First-principles data

Zr3SiN (100) surface in Cmcm, #63, 5.1 Å film; MGGAC; near-Fermi-level density of states (DOS, window half-width ≈ 0.2 eV) 0.697 states/eV per atom
NbAu in Cmme, #67; HSE; near-Fermi-level density of states (DOS, window half-width ≈ 0.2 eV) 0.584 states/eV per atom; Fermi-surface average of v_F 5.532 10⁵ m/s
CaAlSi in I41md, (110) surface, 13.4 Å film; rVV10; near-Fermi-level density of states (DOS, window half-width ≈ 0.2 eV) 0.383 states/eV per atom
Mg4RhNi (100) surface in I422, #97, 9.3 Å film; TM (remark: doubtful); near-Fermi-level density of states (DOS, window half-width ≈ 0.2 eV) 0.480 states/eV per atom
CaIrGaAl (001) surface in C2/m, #12, 14.2 Å film; r²SCAN; near-Fermi-level density of states (DOS, window half-width ≈ 0.2 eV) 0.409 states/eV per atom
NbRh (010) surface in P2_1/m, #11, 6.8 Å film; HSE; near-Fermi-level density of states (DOS, window half-width ≈ 0.2 eV) 0.940 states/eV per atom
Rh2CoSe6 in C2/m, #12; r²SCAN; near-Fermi-level density of states (DOS, window half-width ≈ 0.2 eV) 0.292 states/eV per atom; Voigt–Reuss–Hill shear modulus 57.63 GPa; Young's modulus (Voigt–Reuss–Hill average) 145.7 GPa; Poisson's ratio ν_H in the Hill approximation 0.264; polycrystalline longitudinal sound velocity 4.939 km s⁻¹; polycrystalline transverse sound velocity 2.796 km s⁻¹
Mn2FeSn (110) surface in F-43m, #216, 8.4 Å film; HISS; near-Fermi-level density of states (DOS, window half-width ≈ 0.2 eV) 0.278 states/eV per atom; DOS spin polarization near E_F 5.74 %; maximum local spin moment 4.434 Bohr magnetons
YScRhPt (110) surface in P4mm, #99, 7.0 Å film; GGA-PBEsol (remark: doubtful); near-Fermi-level density of states (DOS, window half-width ≈ 0.2 eV) 0.679 states/eV per atom
Hf2Se3 in C2/c, #15; DFT-LDA; near-Fermi-level density of states (DOS, window half-width ≈ 0.2 eV) 0.450 states/eV per atom
SrAgGe3 in I4mm, (100) surface, 6.8 Å film; r²SCAN (remark: doubtful); near-Fermi-level density of states (DOS, window half-width ≈ 0.2 eV) 0.385 states/eV per atom
Ir2Co in C2/m, #12; DFT-LDA; near-Fermi-level density of states (DOS, window half-width ≈ 0.2 eV) 1.289 states/eV per atom; DOS spin polarization near E_F -2.28 %; maximum local spin moment 1.284 Bohr magnetons
Sc2ZrN2 (11-20) surface in R-3m, #166, 9.6 Å film; r²SCAN+SOC; near-Fermi-level density of states (DOS, window half-width ≈ 0.2 eV) 0.575 states/eV per atom
Zr4RhGa (100) surface in I422, #97, 13.3 Å film; r²SCAN; near-Fermi-level density of states (DOS, window half-width ≈ 0.2 eV) 0.928 states/eV per atom
Nb6Mo5Ge (001) surface in Immm, #71, 20.3 Å film; GGA-PBEsol; near-Fermi-level density of states (DOS, window half-width ≈ 0.2 eV) 0.780 states/eV per atom
Mn2FeGa, (110) slab, about 8 Å thick, with Al for the outermost Ga; GGA-PBEsol (remark: doubtful: the cells may be in different spin or electronic states, so their differences needn't come from the stated change); near-Fermi-level density of states (DOS, window half-width ≈ 0.2 eV) 1.031 states/eV per atom; DOS spin polarization near E_F 7.66 %; maximum local spin moment 3.068 Bohr magnetons
hcp Ba (10-10) surface, 15.0 Å film; HSE; near-Fermi-level density of states (DOS, window half-width ≈ 0.2 eV) 1.354 states/eV per atom
V5Si (100) surface in Cmmm, #65, 6.1 Å film; HSE; near-Fermi-level density of states (DOS, window half-width ≈ 0.2 eV) 0.650 states/eV per atom
Co2NiCu3 (11-20) surface in P3m1, #156, 6.2 Å film; HSE; near-Fermi-level density of states (DOS, window half-width ≈ 0.2 eV) 0.246 states/eV per atom; DOS spin polarization near E_F -16.00 %; maximum local spin moment 2.150 Bohr magnetons
Sc4Pt2AgZn in R-3m, (11-20) surface, 11.6 Å film; HSE; near-Fermi-level density of states (DOS, window half-width ≈ 0.2 eV) 0.524 states/eV per atom
Ta3Mo2Rh in Cmmm, #65; vdW-DF-cx; near-Fermi-level density of states (DOS, window half-width ≈ 0.2 eV) 0.454 states/eV per atom
Ti2TaMo3, (110) slab, about 9 Å thick, with Zr for the outermost Ti; r²SCAN; near-Fermi-level density of states (DOS, window half-width ≈ 0.2 eV) 0.921 states/eV per atom
Y5CuGa4 (110) surface in P4/mmm, #123, 9.8 Å film; GGA-PBEsol; near-Fermi-level density of states (DOS, window half-width ≈ 0.2 eV) 0.638 states/eV per atom
ScZrN2 (11-20) surface in R-3m, #166, 4.8 Å film; GGA-PBEsol; near-Fermi-level density of states (DOS, window half-width ≈ 0.2 eV) 0.374 states/eV per atom
Ni5Ge in Cmmm, #65; DFT-LDA; near-Fermi-level density of states (DOS, window half-width ≈ 0.2 eV) 1.329 states/eV per atom; DOS spin polarization near E_F -20.08 %; maximum local spin moment 0.126 Bohr magnetons
V3Cr4 in R3m, #160; r²SCAN+rVV10; near-Fermi-level density of states (DOS, window half-width ≈ 0.2 eV) 0.695 states/eV per atom
Au2Sn3 (10-11) surface in R-3c, #167, 11.7 Å film; r²SCAN+D3(BJ); near-Fermi-level density of states (DOS, window half-width ≈ 0.2 eV) 0.443 states/eV per atom
BaMg2AuSi (100) surface in I4mm, #107, 6.8 Å film; HSEsol (remark: doubtful); near-Fermi-level density of states (DOS, window half-width ≈ 0.2 eV) 0.451 states/eV per atom
SrCaAuAl in Amm2, (110) surface, 10.9 Å film; r²SCAN+D3(BJ)+SOC; near-Fermi-level density of states (DOS, window half-width ≈ 0.2 eV) 0.734 states/eV per atom
Ti6C2N (101) surface in P4_2/mnm, #136, 8.7 Å film; HSE12s; near-Fermi-level density of states (DOS, window half-width ≈ 0.2 eV) 0.423 states/eV per atom
NbW, (010) slab, about 11 Å thick ({100} on the underlying cubic axes), with Re for the outermost W; HSE; near-Fermi-level density of states (DOS, window half-width ≈ 0.2 eV) 0.683 states/eV per atom
TaNb4Ga3 (101) surface in I4/mcm, #140, 11.3 Å film; GAM (remark: doubtful: the average over energy may be far from the value at the Fermi level itself, and can even change the other way); near-Fermi-level density of states (DOS, window half-width ≈ 0.2 eV) 0.914 states/eV per atom